First-principles data

beta-Si3N4 (P63/m), B on Si's site next to Ti on Si's site, charge -1, Cs symmetry
functional: RPBE at r²SCAN's lattice
average B–N bond length over 3 bonds to the defect B: 1.586 Å